| Formula | System | Method | Remark | E_ads (negative for stable adsorption) [eV] |
|---|---|---|---|---|
| AlCl3 adsorbed on α-quartz SiO2(0001) with 9.7 F per nm² | coverage 0.70 per nm², intact | RPBE-D3//r2SCAN+rVV10 | not checked against measurements; counts from the monomer, though the vapour can be largely dimers | -0.44 |
| MeSO3H adsorbed on Si(100)-(2×1), with one OH and one H on each dimer, and every OH on the same side of the row | non-dissociative adsorption, θ = 0.85 nm⁻² | RPBE-D3//r2SCAN+rVV10 | not checked against measurements; at best metastable, as a reacted form is lower in r2SCAN+rVV10 | -0.74 |